Computed values

* LaNi2Ge2 (I4/mmm), (100) surface, 6.2 Å film: DFT (LDA) (remark: doubtful: it includes the strain energy of another functional's geometry) specific surface energy 1.6 J m-2